DFT results

compound & symmetry & system & functional & remark & result \\
\hline
Au1 Cu1 Sn2 & P-3m1 & - & DFT-PBEsol & doubtful: it includes the strain energy of another functional's geometry & ΔH$_{f}$ -0.2 eV/atom \\
Pt1 Zn2 & Fm-3m & Ni-for-Pt substitution, 1 of 8 replaced & DFT-PBE & doubtful & ΔE$_{sub}$ 1.2 eV \\
Pt1 S4 Sn1 & P2/m & - & PET-OMAD-S+D3(BJ) (machine-learned potential) & - & atomic volume 19 Å³ per atom \\
C1 Hf2 N2 Zr1 & Imm2 & (010) slab, film 6.8 angstroms in thickness & DFT-PBEsol & - & electron work function 2.6 eV \\